Computed values

At the GFN1-xTB (tight binding) level, NbSi₄C₃Ge₂ (P3m1) (at 12 GPa) shows a calculated band gap of 0.00 eV.
At the PBEsol level, FeCoCdPb (P4mm) shows a density of 11.16 g/cm³, a mean distance to the nearest neighbour of 2.729 Å, a lattice constant a of 3.177 Å, a lattice constant c of 6.405 Å and a mean distance from the Co site to its 14 nearest neighbours of 2.922 Å.
According to non-SCC DFTB+LJ (tight binding), h-BN (P6₃/mmc) (-0.8% uniaxial strain along [1-100]) has a mean electron mass of 0.57 electron masses.
According to PET-OMat-S (machine-learned potential), MnCo₃Ni (R3m) has a lowest optical phonon at the zone centre (negative if imaginary) of 91.63 cm⁻¹.
According to LDA, ZrVS₄ (P-6m2) (+0.5% biaxial strain in the (0001) plane) has a net moment of 0.08 μB per atom.
At the PBEsol level, InGaZnO4 (R3m) (+1.5% uniaxial strain along [0001]) shows a lattice constant a of 3.303 Å, a lattice constant c of 26.18 Å, a density of 6.323 g/cm³, a mean distance to the nearest neighbour of 1.992 Å, a shortest distance from In to its first shell of neighbours of 2.195 Å and a longest distance from In to its first shell of neighbours of 2.197 Å. In experiments on InGaZnO4 (R-3m), the density is 6.1 g/cm³ (single crystal, epitaxial film, X-ray reflectivity).
According to rVV10, TaWS₂Se₂ (P3m1) (-1.5% biaxial strain in the (0001) plane) has a volume of 20.2 Å³ per atom.
At the PBE+D3(BJ) level, ordered InAs₀.₂₅Sb₀.₇₅ (P-4m2) (at 3 GPa) (remark: without LO-TO splitting) shows a top optical phonon of 214 cm⁻¹.